{"compound": "KInP", "space_group": "P-1", "method": "HSE06", "harmonic mean of the directional hole effective masses [m_e]": 0.906}
{"compound": "Ti2GeO6", "space_group": "C222", "method": "revTPSS", "harmonic mean of the directional hole effective masses [m_e]": 2.320, "frequency of the highest optical mode at Γ in the computed cell [1/cm]": 1000}
{"compound": "SrAg2S2", "space_group": "P-3m1, no. 164", "method": "HLE17", "harmonic mean of the directional hole effective masses [m_e]": 0.556}
{"compound": "TeSe2", "space_group": "C2/m, no. 12", "system": "isolated sheet, 3 monolayers", "method": "HSE06+D3", "remark": "doubtful", "harmonic mean of the directional hole effective masses [m_e]": 0.282}
{"compound": "Sr2CdO3", "space_group": "Immm", "method": "PBEsol", "remark": "doubtful", "harmonic mean of the directional hole effective masses [m_e]": 1.085}
{"compound": "Ge5SSe3Te", "space_group": "R3m, no. 160", "method": "r2SCAN", "harmonic mean of the directional hole effective masses [m_e]": 0.393}
{"compound": "KTlInF7", "space_group": "Amm2, no. 38", "method": "PBEsol", "remark": "doubtful", "harmonic mean of the directional hole effective masses [m_e]": 2.941}
{"compound": "AlYO3", "space_group": "C2/m, no. 12", "method": "r2SCAN", "harmonic mean of the directional hole effective masses [m_e]": 3.039}